DFT results

HSE06 predicts that ordered Sr$_{0.25}$Ca$_{0.75}$SnO$_3$ [No. 6] has a computed direct band gap of 4.10 eV.

HSE06 predicts that MgAg$_2$GeTe$_4$ [No. 82] has a computed direct band gap of 1.12 eV.

HSE06+D3 predicts that RhTeI [No. 160] has a computed direct band gap of 1.62 eV, a computed E$_g$ (with SOC) of 0.19 eV, a density of 7.66 g/cm³ and a formation energy with respect to competing phases of 56 meV per atom.

HSE06 predicts that CuAsS [Imm2] has a computed direct band gap of 0.83 eV.